Crystal, Space group, Case, Theory, Remark, Result
Re2Al, "I4/mmm, tetragonal", -, MACE-MPA-0 (machine-learned potential), -, volume 14.3 Å3/atom
Cu2SiSeTe2, "Cmc21, orthorhombic", -, DFT (PBEsol), -, volume 23.6 Å3/atom
TlMnSbI6, P312, -, r2SCAN meta-GGA, -, largest local spin magnetic moment μ_spin 4.634 μB
Hg5SeTe4, I-4, -, TPSS, doubtful: it includes the strain energy of another functional's geometry, E_f -0.13 eV atom⁻¹
LaY3In2, "Pmc21, orthorhombic", -, HSE06 hybrid DFT, -, density of states within about 0.4 eV of the Fermi energy 0.814 states/eV per atom
PtVMoSe6, "Cm, monoclinic", "two-dimensional (2D) nanosheet, 1 layer", HSE06 hybrid DFT, -, calculated electronic band gap 0.00 eV
Ta4PtNi, -, "thin (101)-oriented layer, about 8 Å thick, with Pd for the outermost Ni", DFT (PBEsol), -, WF 4.58 eV
V2WSi2, "P4/mbm, tetragonal", -, DFT (PBEsol), -, C33 296.9 GPa; C44 138.3 GPa; Poisson's ratio (Voigt–Reuss–Hill average) 0.273; polycrystalline longitudinal elastic wave velocity vl 6.681 km s⁻¹; isotropic aggregate VS 3.736 km s⁻¹; θD from elastic constants 523.6 K